Simulation summary

We ran RPBE//r2SCAN+rVV10 on the reaction HfCp(NMe2)3 → Hf(C5H5)(NMe2)2* + NMe2* (HfCp(NMe2)3 = (cyclopentadienyl)tris(dimethylamido)hafnium) on bare C54-TiSi2(001) (1.57 nm² cell) (remark: r2SCAN+rVV10 missed its lab check on barriers; a higher saddle may lie on the way; other bonds change too; the slab has a lower form) and found that its transition-state energy relative to the separated reactants is 0.72 eV and its highest barrier measured from an on-path minimum is 0.07 eV. We ran r2SCAN+rVV10 on t-Hf<sub>0.5</sub>Zr<sub>0.5</sub>O<sub>2</sub>:Co (P42/nmc) with 9.38% Co on the cation sublattice and 4.69% charge-compensating V_O on the O sublattice (zero pressure, one Zr<sub>15</sub>Hf<sub>14</sub>Co<sub>3</sub>O<sub>61</sub> SQS) (remark: this method missed its lab check; the tetragonal cell is distorted, and is tetragonal only on average) and found that its mean static dielectric constant at fixed strain is 31.1, its minimum principal static dielectric constant (clamped, constant strain) is 22.4, its intermediate principal static dielectric constant at constant strain is 31.3 and its highest principal static relative permittivity at constant strain is 39.6.